DFT results

We ran HSE06-D3(BJ)//r2SCAN+rVV10 on the reaction HfCl4 → HfCl3* + Cl* at a full inhibitor layer of aniline (bound by aniline → aniline*; 0.9 per nm²) on a-Al2O3 (F coverage: 7.2 nm⁻²) (1.11 nm² cell) (remark: not checked against measurements; in the adsorbed product the ligand only bridges to the surface; one patch of a glass that a learned potential made; the slab has a lower form) and found that its ΔE, separated reactants → adsorbed products is -1.45 eV.
We ran transition-state theory on ωB97M-V//r2SCAN+rVV10 on the reaction O-[C3H9Si]* + HfCl4 → O-HfCl3* + [C3H9Si]Cl at a full inhibitor layer of (dimethylamino)trimethylsilane (bound by SiMe3(NMe2) + H* → SiC3H9* + C2H7N; 3.1 per nm²) on hydroxylated (-111) surface of monoclinic HfO2 with terminal and bridging OH coverages of 2.3 and 2.3 nm⁻², respectively (1.31 nm² cell, gas at 10 Pa) (remark: not checked against measurements; a higher saddle may lie on the way; with estimated vibrations) and found that its log10(net TOF / s⁻¹) at 150 °C, without competing reactions is -25.0, its log10(net TOF / s⁻¹) at 250 °C, without competing reactions is -20.5 and its log10(net TOF / s⁻¹) at 350 °C, without competing reactions is -17.4.
When the reaction RuCp2 → C10H9Ru* + H* (by C-H scission; RuCp2 = bis(cyclopentadienyl)ruthenium) at a full inhibitor layer of ethanol (bound by EtOH → C2H5O* + ½ H2; 5.7 per nm²) on Ru(0001) (clean surface) (1.57 nm² cell, gas at 10 Pa) is calculated with transition-state theory on optB88-vdW//r2SCAN+rVV10 (remark: not checked against measurements; an unconfirmed saddle; the inhibitors move aside, over an unknown barrier; with estimated vibrations), the Arrhenius activation energy at 250 °C, relative to the adsorbed state is 1.26 eV and the log10 k_fwd (k_fwd in s⁻¹, adsorbed reactant) at 250 °C is -0.1.
We ran transition-state theory on optB88-vdW//r2SCAN+rVV10 on the reaction WOCl4 → WOCl3* + Cl* at a full inhibitor layer of butanethiol (bound by BuSH → C4H9S* + ½ H2; 6.1 per nm²) on W(110) (clean surface) (1.48 nm² cell, gas at 10 Pa) (remark: not checked against measurements; from a constrained structure, not a true saddle; the inhibitors move aside, over an unknown barrier; the top may be a constrained point on the way into the layer; the top of the way in, as none of the reaction's own was located; with estimated vibrations) and found that its log10 of the backward rate constant (s⁻¹) at 400 °C is -5.8 and its log10 of the reaction probability per surface collision at 400 °C is -25.5.
When the reaction O-H* + RuCp2 → O-Ru(C5H5)* + CpH (RuCp2 = bis(cyclopentadienyl)ruthenium) on hydroxylated rutile SnO2(110) (4.7 terminal and 4.7 bridging OH per nm²) (1.29 nm² cell, gas at 10 Pa) is calculated with transition-state theory on HSE06-D3(BJ)//r2SCAN+rVV10 (remark: not checked against measurements; other bonds change too; sensitive to the slab's thickness), the E_A (Arrhenius) for volatile product desorption at 250 °C is 1.07 eV and the 250 °C desorption rate constant of the gaseous product, as log10(k/s⁻¹) is 7.9.
When triisobutylaluminium adsorbed on a full inhibitor layer of aniline (bound by aniline → C6H6N* + ½ H2; 2.6 per nm²), less one molecule per cell, on Mo(110) (clean surface) (1.54 nm² cell, gas at 10 Pa) is calculated with transition-state theory on rev-vdW-DF2//r2SCAN+rVV10 (remark: not checked against measurements; with estimated vibrations), the log10 θ_mol,eq (fractional, non-reactive) at 250 °C is -1.0.
We ran transition-state theory on ωB97M-V//r2SCAN+rVV10 on tricarbonyl(trimethylenemethane)ruthenium adsorbed on a full inhibitor layer of (dimethylamino)trimethylsilane (bound by SiMe3(NMe2) + H* → SiC3H9* + C2H7N; 3.3 per nm²) on Si0.5Ge0.5(100) with Si-OH and Ge-H on every dimer, zigzagging between the two sides of the row (1.22 nm² cell) (remark: not checked against measurements; one random arrangement of the alloy; with estimated vibrations) and found that its decadic logarithm of the molecular desorption rate constant in s⁻¹ at 150 °C is 12.5.
When the reaction Mo(CO)3(cht·H)* + H2 → MoH(CO)3* + cht·H2 on amorphous TiO2 with 4.1 OH/nm² after O-H* + Mo(cht)(CO)3 → O-Mo(CO)3(cht·H)* (1.46 nm² cell) is calculated with r2SCAN+rVV10 (remark: one patch of a glass that a learned potential made), the product-state length of the newly formed Mo–H bond is 1.71 Å.
We ran transition-state theory on optB88-vdW//r2SCAN+rVV10 on the reaction O-H* + SiMe2(NMe2)2 → O-SiMe2(NMe2)* + HNMe2 (SiMe2(NMe2)2 = bis(dimethylamino)dimethylsilane) on (0001) surface of wurtzite CoO bearing 5.7 bridging OH groups per square nanometre, representing cobalt native oxide (1.40 nm² cell, gas at 10 Pa) (remark: r2SCAN+rVV10 missed its lab check on sticking probabilities; a lower path may exist; includes a rearrangement of the surface; this method nearly closes the oxide's gap; with estimated vibrations) and found that its Arrhenius activation energy at 250 °C, relative to the adsorbed state is 0.81 eV and its log10 k_fwd (k_fwd in s⁻¹, adsorbed reactant) at 250 °C is 7.0.
We ran transition-state theory on HSE06-D3(BJ)//r2SCAN+rVV10 on HfCl4 adsorbed on a full inhibitor layer of phenol (bound by phenol + OH* → C6H5O* + H2O; 4.1 per nm²) on amorphous SiO2 film surface with an areal OH density of 4.1/nm² (1.45 nm² cell, gas at 10 Pa) (remark: not checked against measurements; one patch of a glass that a learned potential made; the slab has a lower form; with estimated vibrations) and found that its log10 θ_mol,eq (fractional, non-reactive) at 250 °C is -6.9.
When the reaction [C2H4S2]H* + Hf(NMe2)4 → [C2H4S2]Hf(NMe2)3* + HNMe2 (Hf(NMe2)4 = tetrakis(dimethylamido)hafnium) at a full inhibitor layer of 1,2-ethanedithiol (bound by ethanedithiol + NH2* → C2H5S2* + NH3; 3.4 per nm²), less one molecule per cell, on amorphous Si3N4 surface with 4.3 NH2 nm⁻² and 4.3 NH nm⁻² (1.16 nm² cell) is calculated with ωB97M-V//r2SCAN+rVV10 (remark: not checked against measurements; its edge-sharing tetrahedra may be unusually reactive; one patch of a glass that a learned potential made; the reference layer relaxed to a lower form; the slab has a lower form), the transition-state level, with the zero of energy at the separated reactants is -0.71 eV, the E_a from the adsorbed state is 0.39 eV, the ΔE, separated reactants → adsorbed products is -1.81 eV and the net reaction energy with reactants and products at infinite separation is -1.15 eV.
We ran transition-state theory on HSE06-D3(BJ)//r2SCAN+rVV10 on tetrakis(tert-butoxo)hafnium adsorbed on a-Si2N2O with NH2, OH and NH surface densities of 1.7, 3.4 and 3.4 nm⁻² (1.18 nm² cell) (remark: not checked against measurements; a lower, reacted state exists; crowded by its periodic images; one patch of a glass that a learned potential made; the slab has a lower form) and found that its Arrhenius parameter E_a of molecular desorption at 250 °C is 1.24 eV, its decadic logarithm of the molecular desorption rate constant in s⁻¹ at 150 °C is 7.9, its decadic logarithm of the molecular desorption rate constant in s⁻¹ at 250 °C is 10.7 and its decadic logarithm of the molecular desorption rate constant in s⁻¹ at 350 °C is 12.6.